Simulation summary

| Crystal | Symmetry | Method | Enthalpy of formation [eV atom⁻¹] |
|---|---|---|---|
| RbAc2NpO6(O2) | P2/m | r2SCAN | -2.8 |